Al(CH3)2F(a) → Al(CH3)2(a) + F(a) on the Mo(321) facet
functional: rev-vdW-DF2
Al-F bond length in the transition state (breaking bond): 2.45 Å
absolute value of the transition-state imaginary frequency, frozen slab: 139 cm-1
q_Bader(ads) at the TS: -0.41 e
ΔZPE‡ (forward): 0.00 eV